Computed values

compound; functional; remark; n(633 nm)
amorphous In64Ga21Sn15 oxide; r2SCAN with HSE06's shift; a learned potential made the glass; 2.077
a-SiC (2.513 g/cc); r2SCAN with HSE06's shift; "a learned potential made the glass; this method failed a lab check: refractive index"; 2.926
a-ITZO (Zn:Sn:In = 38:37:25); r2SCAN with HSE06's shift; a learned potential made the glass; 2.086
a-In-Ga-Zn-Sn-O (cation ratio In:Ga:Zn:Sn = 49:22:22:7); r2SCAN with HSE06's shift; a learned potential made the glass; 2.066
a-Zn-Ga-In-Sn-O (cation ratio Zn:Ga:In:Sn = 73:14:7:6); r2SCAN with HSE06's shift; a learned potential made the glass; 2.055
amorphous Ge-doped Ga2O3 (21 cation % Ge); r2SCAN with HSE06's shift; a learned potential made the glass; 1.850
a-B:H (45 at.% H, 1.846 g/cc); r2SCAN with HSE06's shift; "a learned potential made the glass; this method failed a lab check: refractive index"; 2.572
a-SiC0.493 (2.376 g/cc); r2SCAN with HSE06's shift; "a learned potential made the glass; this method failed a lab check: refractive index"; 3.475